crystal	space group	system	theory	remark	result
ZnBiP	No. 156	-	TM	-	density of states within about 0.2 eV of the Fermi level 0.368 states/eV per atom; mean Fermi velocity 8.224 10⁵ m/s
W2B3	No. 63	fixed Cr2B3 cell	r²SCAN+rVV10	-	density of states within about 0.2 eV of the Fermi level 0.295 states/eV per atom
hexagonal WC	No. 187	+3% [11-20] uniaxial strain	r2SCAN meta-GGA	-	density of states within about 0.2 eV of the Fermi level 0.135 states/eV per atom; energy relative to the unstrained cell 16.83 meV/atom; uniaxial stress, positive in tension 17.16 GPa
ZrTaV2O6	No. 146	-	DFT (PBEsol)	doubtful: the average over energy may be far from the value at the Fermi level itself, and can even change the other way	density of states within about 0.2 eV of the Fermi level 0.431 states/eV per atom
IrAl2	Fm-3m	+2% uniaxial strain along [111]	r2SCAN meta-GGA	-	density of states within about 0.2 eV of the Fermi level 0.399 states/eV per atom; mean Fermi velocity 8.871 10⁵ m/s; energy relative to the unstrained cell 2.817 meV/atom; uniaxial stress, positive in tension 2.759 GPa
Th2NiSnN2As2	P-4m2	-	HSE06 hybrid DFT	-	density of states within about 0.2 eV of the Fermi level 0.027 states/eV per atom
Mn3Pd4In	I4/mmm	at 8 GPa	BEEF-vdW	not the ground state; doubtful: it relaxed to a cell whose proportions differ from the given one's by over 8%	density of states within about 0.2 eV of the Fermi level 0.465 states/eV per atom; spin polarisation near the Fermi level -31.28 %; largest spin moment on one atom 4.009 μB
Fe2Pt3Ni2	No. 8	-2% equibiaxial strain in (010)	rMS-RPBEl	-	density of states within about 0.2 eV of the Fermi level 0.836 states/eV per atom; spin polarisation near the Fermi level -47.71 %; largest spin moment on one atom 3.031 μB